We ran PBEsol on a neutral vacancy on the P sublattice in MoPdP₂ in P6₃/mmc (32-atom cell) and found that its near-Fermi-level density of states (DOS, window half-width ≈ 0.4 eV) is 0.391 states/eV per atom. We ran HISS on a (001) slab of NiZrGe in Pnma (10.9 Å film) and found that its calculated E_gap is 0.0 eV. When the (11-20) surface of PtNi2Cu3 in P-6m2 (6.4 Å film) is calculated with EAM (force field), the surface formation energy is 2.0 J m-2. When a (001) slab of potassium dioxodithiomolybdate (K₂MoO₂S₂) in C2/c (12.3 Å film) is calculated with HSE06, the calculated E_gap is 3.3 eV. When the (010) surface of In5P2Sb3 in Immm (8.7 Å film) is calculated with BEEF-vdW, the WF is 4.7 eV. We ran r2SCAN on a neutral Te interstitial in Mo₆CaTe₆ in P-6 (26-atom cell) and found that its max. displacement of host atoms is 0.087 angstrom. We ran r2SCAN on a (100) slab of LaBaS₂F in P4/nmm (8.3 Å film) and found that its average nearest-neighbor distance is 2.639 angstrom, its distance between the top and bottom atomic planes of the slab is 6.599 angstrom and its smallest interatomic separation is 2.462 angstrom. When Au substituting for Pt in GaPtGe in F-43m (1 in 8) is calculated with HSE06, the near-Fermi-level density of states (DOS, window half-width ≈ 0.4 eV) is 0.246 states/eV per atom. When a (010) slab of CoFe₃Mn in Imm2 (3.5 Å film) is calculated with PBEsol, the calculated E_gap is 0.0 eV. We ran HSE12 on a neutral Fe vacancy (14-fold site) in Fe6BSi2 in P31m (27-atom cell) and found that its near-Fermi-level density of states (DOS, window half-width ≈ 0.4 eV) is 0.207 states/eV per atom, its spin polarisation near the Fermi level is -22.50 %, its net spin magnetisation per cell is 41.49 μ_B and its maximum site-projected spin moment is 2.808 μ_B. When Zn₃LaMg₂ in P6/mmm is calculated with HSE12, the near-Fermi-level density of states (DOS, window half-width ≈ 0.4 eV) is 0.326 states/eV per atom. When a (010) slab of InCsBr₃ in P-1 (7.5 Å film) is calculated with r2SCAN, the IP is 5.9 eV. When SnPb₂Mg₂S₅ in R3m is calculated with PBEsol, the min. optical phonon freq. at Γ (imag. as negative) is 37.85 cm⁻¹. We ran LDA on a slab model of the (11-20) surface of ordered W₀.₅Mo₀.₅Ge (about 10 Å thick) and found that its calculated E_gap is 0.0 eV. We ran HISS on HfPt6Al in P4/mmm and found that its calculated E_gap is 0.0 eV. When In₂Cu₂Sb in C2/m is calculated with PBEsol, the unit cell dimension a is 9.280 angstrom, the unit-cell edge length b is 3.845 angstrom, the c is 6.132 angstrom, the mass per unit volume is 7.880 g cm⁻³, the average nearest-neighbor distance is 2.561 angstrom and the lattice parameter β (conventional cell) is 112.8 deg. When Nb4Co3Ir in Pm is calculated with r2SCAN (remark: doubtful: the cell and its end members may not have kept one structure), the mixing enthalpy with respect to Pnma NbCo and Pnma NbIr is 18.13 meV atom⁻¹. When a (001) slab of CrNbTe₅ in P2₁/m (20.1 Å film) is calculated with HSE06, the calculated E_gap is 0.0 eV. When a (110) slab of lithium aluminum diselenide (LiAlSe₂) in I-42d (4.1 Å film) is calculated with PBEsol, the electron affinity is 3.1 eV. We ran PBEsol on Ni substituting for Pd in Sc3Pd2Zn7 in C2/m (1 in 6) and found that its near-Fermi-level density of states (DOS, window half-width ≈ 0.4 eV) is 0.770 states/eV per atom. We ran r2SCAN+rVV10 on a sheet of Sn5Ge3O8 in Pmm2 (1 layer) (remark: doubtful) and found that its IP is 4.9 eV. When the (11-20) surface of RuPtAl4 in R-3m (8.3 Å film) is calculated with AM05, the WF is 4.2 eV. As measured, BaTa2O6 (orthorhombic) has a band gap of 4.1 eV. When barium metatantalate (BaTa₂O₆) in P-31m is calculated with r2SCAN, the calculated widest DOS gap near the Fermi level EF is 4.803 eV and the calculated highest occupied to lowest unoccupied eigenvalue gap is 4.803 eV. When pyrite-type plumbic oxide is calculated with N12, the calculated highest occupied to lowest unoccupied eigenvalue gap is 0.000 eV.